First-principles data

Compound & Case & Functional & Remark & Energy of the pre-reaction complex relative to the gas-phase molecule and the bare glass [eV] \\
\hline
amorphous SiOCN with 11% H (modelled as Si40O40N18C10H14) & reaction Si-N + HCl → Si-Cl + H-N of one molecule with one Si-N bond, at one 1.69 Å bond picked for a low transition state, with the attacked Si bonded to 2 O and 2 N, and the leaving N to 1 H and 2 Si at angles of 117° and 135° to the bond & PBE0-D3(BJ) on r2SCAN+rVV10 geometries & not checked against measurements; the glass is a bond-switching model & -0.57 \\
phosphosilicate glass (PSG) with P:Si = 1:8 (Si$_{32}$P$_{4}$O$_{74}$ model) & reaction P-O + NH3 → P-NH2 + H-O of one molecule with one P-O bond, at one 1.56 Å bond picked as typical, with the attacked P bonded to 4 O, and the leaving O to 1 P and 1 Si at an angle of 143° to the bond & r2SCAN+rVV10 & not checked against measurements; the glass is a bond-switching model; other bonds change too & -0.61 \\
organosilicate glass (SiCOH) with two methyl groups to three Si (modelled as Si27C18O45H54) & reaction Si-CH3 + CH3OH → Si-OCH3 + CH4 of one molecule with one Si-CH3 bond, at one 1.83 Å bond picked for a low transition state, with the attacked Si bonded to 3 O and 1 C, and the leaving C to 3 H and 1 Si at angles of 111°, 111° and 111° to the bond & PBE0-D3(BJ) on r2SCAN+rVV10 geometries & not checked against measurements; the glass is a bond-switching model & -0.50 \\
SiO$_{2}$ (amorphous) & reaction Si-O + H2S → Si-SH + H-O of one molecule with one Si-O bond, at one 1.64 Å bond picked for a low product, with the attacked Si bonded to 4 O, and the leaving O to 2 Si at an angle of 128° to the bond & r2SCAN+rVV10 & not checked against measurements; a learned potential made the glass & -0.40 \\